First-principles data

1. alpha-alumina (R-3c), Y–Y complex (Y_Al–Y_Al), charge +1, spin 1/2, about C1 symmetry, nucleus: Al with 6 O at 1.85 to 1.97 Å, 1.88 Å from the atom with the most spin: DD-PBE0 on HSE06 geometries (remark: the isotropic part lacks core polarization) isotropic hyperfine parameter a for ²⁷Al -15.5 MHz, b(²⁷Al) = (A_∥ − A_iso)/2 0.84 MHz
2. wurtzite AlN (P63mc), Cr on Al's site, charge +2, spin 1/2, about Cs symmetry, nucleus: Al with 4 N at 1.87 to 1.97 Å, 3.12 Å from the atom with the most spin, mean of 2 alike: DD-PBE0 on HSE06 geometries (remark: the isotropic part lacks core polarization) isotropic hyperfine parameter a for ²⁷Al 10.3 MHz, b(²⁷Al) = (A_∥ − A_iso)/2 1.45 MHz